{"compound": "Cs2LiInCl6", "space_group": "R-3m", "method": "r²SCAN+rVV10", "vibrational free energy F_vib at T = 50 K [meV per atom]": 24, "vibrational free energy F_vib at T = 100 K [meV per atom]": 18, "vibrational free energy F_vib at T = 200 K [meV per atom]": -7, "vibrational free energy F_vib at T = 298 K [meV per atom]": -44, "vibrational free energy F_vib at T = 600 K [meV per atom]": -199, "vibrational free energy F_vib at T = 1000 K [meV per atom]": -465}
{"compound": "Hf(HPO4)2·H2O", "space_group": "P21/c", "method": "r²SCAN+rVV10", "vibrational free energy F_vib at T = 50 K [meV per atom]": 145, "vibrational free energy F_vib at T = 100 K [meV per atom]": 144, "vibrational free energy F_vib at T = 200 K [meV per atom]": 137, "vibrational free energy F_vib at T = 298 K [meV per atom]": 124, "vibrational free energy F_vib at T = 600 K [meV per atom]": 58, "vibrational free energy F_vib at T = 1000 K [meV per atom]": -76}
{"compound": "Ag3SbS4", "space_group": "I-42m", "method": "r2SCAN", "vibrational free energy F_vib at T = 50 K [meV per atom]": 27, "vibrational free energy F_vib at T = 100 K [meV per atom]": 20, "vibrational free energy F_vib at T = 200 K [meV per atom]": -7, "vibrational free energy F_vib at T = 298 K [meV per atom]": -44, "vibrational free energy F_vib at T = 600 K [meV per atom]": -202, "vibrational free energy F_vib at T = 1000 K [meV per atom]": -469}
{"compound": "monoclinic Cu₂Se₃SiTeZn", "space_group": "Cm, no. 8", "method": "r2SCAN", "vibrational free energy F_vib at T = 50 K [meV per atom]": 30, "vibrational free energy F_vib at T = 100 K [meV per atom]": 25, "vibrational free energy F_vib at T = 200 K [meV per atom]": 4, "vibrational free energy F_vib at T = 298 K [meV per atom]": -29, "vibrational free energy F_vib at T = 600 K [meV per atom]": -170, "vibrational free energy F_vib at T = 1000 K [meV per atom]": -417}
{"compound": "orthorhombic CaGaLaO₄", "space_group": "Pnma, no. 62", "method": "r2SCAN", "vibrational free energy F_vib at T = 50 K [meV per atom]": 58, "vibrational free energy F_vib at T = 100 K [meV per atom]": 57, "vibrational free energy F_vib at T = 200 K [meV per atom]": 46, "vibrational free energy F_vib at T = 298 K [meV per atom]": 28, "vibrational free energy F_vib at T = 600 K [meV per atom]": -66, "vibrational free energy F_vib at T = 1000 K [meV per atom]": -247}
{"compound": "triclinic O₁₄P₄Rh₂Sr", "space_group": "P1̄, no. 2", "method": "r2SCAN", "vibrational free energy F_vib at T = 50 K [meV per atom]": 94, "vibrational free energy F_vib at T = 100 K [meV per atom]": 93, "vibrational free energy F_vib at T = 200 K [meV per atom]": 86, "vibrational free energy F_vib at T = 298 K [meV per atom]": 73, "vibrational free energy F_vib at T = 600 K [meV per atom]": 2, "vibrational free energy F_vib at T = 1000 K [meV per atom]": -143}
{"compound": "As2O2Cl6", "space_group": "P21/c", "method": "r²SCAN+rVV10", "vibrational free energy F_vib at T = 50 K [meV per atom]": 47, "vibrational free energy F_vib at T = 100 K [meV per atom]": 42, "vibrational free energy F_vib at T = 200 K [meV per atom]": 24, "vibrational free energy F_vib at T = 298 K [meV per atom]": -4, "vibrational free energy F_vib at T = 600 K [meV per atom]": -128, "vibrational free energy F_vib at T = 1000 K [meV per atom]": -350}
{"compound": "triclinic FeMgO₁₄P₄V", "space_group": "P1, no. 1", "method": "r²SCAN+U", "vibrational free energy F_vib at T = 50 K [meV per atom]": 95, "vibrational free energy F_vib at T = 100 K [meV per atom]": 94, "vibrational free energy F_vib at T = 200 K [meV per atom]": 88, "vibrational free energy F_vib at T = 298 K [meV per atom]": 75, "vibrational free energy F_vib at T = 600 K [meV per atom]": 6, "vibrational free energy F_vib at T = 1000 K [meV per atom]": -136}
{"compound": "beta-CeF₄K", "method": "r²SCAN+U", "vibrational free energy F_vib at T = 50 K [meV per atom]": 40, "vibrational free energy F_vib at T = 100 K [meV per atom]": 37, "vibrational free energy F_vib at T = 200 K [meV per atom]": 23, "vibrational free energy F_vib at T = 298 K [meV per atom]": -1, "vibrational free energy F_vib at T = 600 K [meV per atom]": -117, "vibrational free energy F_vib at T = 1000 K [meV per atom]": -330}
{"compound": "Ba2Ho(BO3)2Cl", "space_group": "P21/m", "method": "r2SCAN", "vibrational free energy F_vib at T = 50 K [meV per atom]": 78, "vibrational free energy F_vib at T = 100 K [meV per atom]": 75, "vibrational free energy F_vib at T = 200 K [meV per atom]": 62, "vibrational free energy F_vib at T = 298 K [meV per atom]": 42, "vibrational free energy F_vib at T = 600 K [meV per atom]": -55, "vibrational free energy F_vib at T = 1000 K [meV per atom]": -237}
{"compound": "monoclinic Al₂Ga₂GeO₈", "space_group": "C2/m, no. 12", "method": "r2SCAN", "vibrational free energy F_vib at T = 50 K [meV per atom]": 83, "vibrational free energy F_vib at T = 100 K [meV per atom]": 82, "vibrational free energy F_vib at T = 200 K [meV per atom]": 77, "vibrational free energy F_vib at T = 298 K [meV per atom]": 66, "vibrational free energy F_vib at T = 600 K [meV per atom]": -1, "vibrational free energy F_vib at T = 1000 K [meV per atom]": -144}
{"compound": "tetragonal BiBrO", "space_group": "P4/nmm, no. 129", "method": "r²SCAN+rVV10", "vibrational free energy F_vib at T = 50 K [meV per atom]": 35, "vibrational free energy F_vib at T = 100 K [meV per atom]": 30, "vibrational free energy F_vib at T = 200 K [meV per atom]": 8, "vibrational free energy F_vib at T = 298 K [meV per atom]": -23, "vibrational free energy F_vib at T = 600 K [meV per atom]": -162, "vibrational free energy F_vib at T = 1000 K [meV per atom]": -404}
{"compound": "RbLu(SO4)2", "space_group": "P2/c", "method": "r2SCAN", "vibrational free energy F_vib at T = 50 K [meV per atom]": 88, "vibrational free energy F_vib at T = 100 K [meV per atom]": 85, "vibrational free energy F_vib at T = 200 K [meV per atom]": 74, "vibrational free energy F_vib at T = 298 K [meV per atom]": 56, "vibrational free energy F_vib at T = 600 K [meV per atom]": -31, "vibrational free energy F_vib at T = 1000 K [meV per atom]": -197}
{"compound": "trigonal Ag₂S₆Sc₂Ti", "space_group": "P3̄1m, no. 162", "method": "r2SCAN", "vibrational free energy F_vib at T = 50 K [meV per atom]": 35, "vibrational free energy F_vib at T = 100 K [meV per atom]": 31, "vibrational free energy F_vib at T = 200 K [meV per atom]": 13, "vibrational free energy F_vib at T = 298 K [meV per atom]": -15, "vibrational free energy F_vib at T = 600 K [meV per atom]": -145, "vibrational free energy F_vib at T = 1000 K [meV per atom]": -375}
{"compound": "arsenopyrite-type RhSb₂", "method": "r2SCAN", "vibrational free energy F_vib at T = 50 K [meV per atom]": 28, "vibrational free energy F_vib at T = 100 K [meV per atom]": 24, "vibrational free energy F_vib at T = 200 K [meV per atom]": 5, "vibrational free energy F_vib at T = 298 K [meV per atom]": -26, "vibrational free energy F_vib at T = 600 K [meV per atom]": -164, "vibrational free energy F_vib at T = 1000 K [meV per atom]": -406}
{"compound": "Ba3Bi(BO3)3", "space_group": "R-3", "method": "r2SCAN", "vibrational free energy F_vib at T = 50 K [meV per atom]": 79, "vibrational free energy F_vib at T = 100 K [meV per atom]": 76, "vibrational free energy F_vib at T = 200 K [meV per atom]": 63, "vibrational free energy F_vib at T = 298 K [meV per atom]": 42, "vibrational free energy F_vib at T = 600 K [meV per atom]": -55, "vibrational free energy F_vib at T = 1000 K [meV per atom]": -236}
{"compound": "tetragonal O₄SiZn₂", "space_group": "I4̄2d, no. 122", "method": "r2SCAN", "vibrational free energy F_vib at T = 50 K [meV per atom]": 79, "vibrational free energy F_vib at T = 100 K [meV per atom]": 77, "vibrational free energy F_vib at T = 200 K [meV per atom]": 69, "vibrational free energy F_vib at T = 298 K [meV per atom]": 54, "vibrational free energy F_vib at T = 600 K [meV per atom]": -26, "vibrational free energy F_vib at T = 1000 K [meV per atom]": -186}
{"compound": "BaAg2GeS4", "space_group": "I222", "method": "r2SCAN", "vibrational free energy F_vib at T = 50 K [meV per atom]": 30, "vibrational free energy F_vib at T = 100 K [meV per atom]": 24, "vibrational free energy F_vib at T = 200 K [meV per atom]": 1, "vibrational free energy F_vib at T = 298 K [meV per atom]": -34, "vibrational free energy F_vib at T = 600 K [meV per atom]": -181, "vibrational free energy F_vib at T = 1000 K [meV per atom]": -435}
{"compound": "Li2NbO3", "space_group": "C2/m", "method": "r2SCAN", "vibrational free energy F_vib at T = 50 K [meV per atom]": 68, "vibrational free energy F_vib at T = 100 K [meV per atom]": 67, "vibrational free energy F_vib at T = 200 K [meV per atom]": 60, "vibrational free energy F_vib at T = 298 K [meV per atom]": 46, "vibrational free energy F_vib at T = 600 K [meV per atom]": -34, "vibrational free energy F_vib at T = 1000 K [meV per atom]": -194}
{"compound": "D019 InTi₃", "space_group": "P6₃/mmc, no. 194", "method": "r2SCAN", "vibrational free energy F_vib at T = 50 K [meV per atom]": 34, "vibrational free energy F_vib at T = 100 K [meV per atom]": 31, "vibrational free energy F_vib at T = 200 K [meV per atom]": 15, "vibrational free energy F_vib at T = 298 K [meV per atom]": -12, "vibrational free energy F_vib at T = 600 K [meV per atom]": -136, "vibrational free energy F_vib at T = 1000 K [meV per atom]": -360}
{"compound": "tetragonal Ga₂Se₂Te", "space_group": "I4₁md, no. 109", "method": "r²SCAN+rVV10", "vibrational free energy F_vib at T = 50 K [meV per atom]": 27, "vibrational free energy F_vib at T = 100 K [meV per atom]": 21, "vibrational free energy F_vib at T = 200 K [meV per atom]": -3, "vibrational free energy F_vib at T = 298 K [meV per atom]": -38, "vibrational free energy F_vib at T = 600 K [meV per atom]": -187, "vibrational free energy F_vib at T = 1000 K [meV per atom]": -446}
{"compound": "monoclinic ClLuO₃Ti", "space_group": "C2/m, no. 12", "method": "r2SCAN", "vibrational free energy F_vib at T = 50 K [meV per atom]": 60, "vibrational free energy F_vib at T = 100 K [meV per atom]": 58, "vibrational free energy F_vib at T = 200 K [meV per atom]": 47, "vibrational free energy F_vib at T = 298 K [meV per atom]": 28, "vibrational free energy F_vib at T = 600 K [meV per atom]": -67, "vibrational free energy F_vib at T = 1000 K [meV per atom]": -249}
{"compound": "RbKCd2P2", "space_group": "P-3m1", "method": "r²SCAN+rVV10", "vibrational free energy F_vib at T = 50 K [meV per atom]": 25, "vibrational free energy F_vib at T = 100 K [meV per atom]": 18, "vibrational free energy F_vib at T = 200 K [meV per atom]": -7, "vibrational free energy F_vib at T = 298 K [meV per atom]": -44, "vibrational free energy F_vib at T = 600 K [meV per atom]": -200, "vibrational free energy F_vib at T = 1000 K [meV per atom]": -466}
{"compound": "tetragonal ordered ZnSn₀.₅Ge₀.₅As₂", "space_group": "I4̄, no. 82", "method": "r2SCAN", "vibrational free energy F_vib at T = 50 K [meV per atom]": 30, "vibrational free energy F_vib at T = 100 K [meV per atom]": 26, "vibrational free energy F_vib at T = 200 K [meV per atom]": 6, "vibrational free energy F_vib at T = 298 K [meV per atom]": -25, "vibrational free energy F_vib at T = 600 K [meV per atom]": -162, "vibrational free energy F_vib at T = 1000 K [meV per atom]": -404}